Calculated properties

DFT-r2SCAN gives PbMg₂₆Se₂₇ [Fm3̄m] a mean sound velocity (Debye average) of 3.52 km/s, a highest acoustic velocity v_max over all propagation directions of 5.36 km/s, a minimum sound velocity over all directions of 3.14 km/s, an acoustic impedance Z (polycrystal) of 23.3 MRayl and an amorphous limit of the lattice thermal conductivity at 300 K from the Cahill model of 0.78 W/m-K. DFT-r2SCAN gives La₁₆RuPd₃₁B₃₂C₁₆ [I4̄2m] (remark: metallic, and in good metals electrons carry most of the heat) a mean sound velocity (Debye average) of 3.05 km/s, a highest acoustic velocity v_max over all propagation directions of 5.71 km/s, a minimum sound velocity over all directions of 2.50 km/s, an acoustic impedance Z (polycrystal) of 44.1 MRayl and an amorphous limit of the lattice thermal conductivity at 300 K from the Cahill model of 0.95 W/m-K. r2SCAN+rVV10 predicts that CaMg₂Bi₂ [P3̄m1] has a mean sound velocity (Debye average) of 2.41 km/s, a highest acoustic velocity v_max over all propagation directions of 3.81 km/s, a minimum sound velocity over all directions of 2.02 km/s, an acoustic impedance Z (polycrystal) of 20.7 MRayl and an amorphous limit of the lattice thermal conductivity at 300 K from the Cahill model of 0.45 W/m-K. DFT-r2SCAN predicts that Sc₅SbS₄ [Immm] (remark: metallic, and in good metals electrons carry most of the heat) has a mean sound velocity (Debye average) of 3.93 km/s, a highest acoustic velocity v_max over all propagation directions of 7.39 km/s, a minimum sound velocity over all directions of 2.89 km/s, an acoustic impedance Z (polycrystal) of 26.1 MRayl and an amorphous limit of the lattice thermal conductivity at 300 K from the Cahill model of 0.92 W/m-K. DFT-r2SCAN gives Ca₅Rh₁₄B₁₀ [Fmmm] (remark: metallic, and in good metals electrons carry most of the heat) a mean sound velocity (Debye average) of 4.06 km/s, a highest acoustic velocity v_max over all propagation directions of 7.19 km/s, a minimum sound velocity over all directions of 3.49 km/s, an acoustic impedance Z (polycrystal) of 49.7 MRayl and an amorphous limit of the lattice thermal conductivity at 300 K from the Cahill model of 1.15 W/m-K. r2SCAN+rVV10 predicts that SrAg₃As₂ [C2/m] (remark: metallic, and in good metals electrons carry most of the heat) has a mean sound velocity (Debye average) of 2.09 km/s, a highest acoustic velocity v_max over all propagation directions of 4.26 km/s, a minimum sound velocity over all directions of 1.56 km/s, an acoustic impedance Z (polycrystal) of 27.7 MRayl and an amorphous limit of the lattice thermal conductivity at 300 K from the Cahill model of 0.52 W/m-K. DFT-r2SCAN predicts that ScHf₄N₄ [I4/m] (remark: metallic, and in good metals electrons carry most of the heat) has a mean sound velocity (Debye average) of 3.83 km/s, a highest acoustic velocity v_max over all propagation directions of 6.45 km/s, a minimum sound velocity over all directions of 3.27 km/s, an acoustic impedance Z (polycrystal) of 69.0 MRayl and an amorphous limit of the lattice thermal conductivity at 300 K from the Cahill model of 1.11 W/m-K. r2SCAN+rVV10 gives Tl₃BS₃ [P2₁/m] a mean sound velocity (Debye average) of 1.24 km/s, a highest acoustic velocity v_max over all propagation directions of 2.58 km/s, a minimum sound velocity over all directions of 0.82 km/s, an acoustic impedance Z (polycrystal) of 15.7 MRayl and an amorphous limit of the lattice thermal conductivity at 300 K from the Cahill model of 0.29 W/m-K.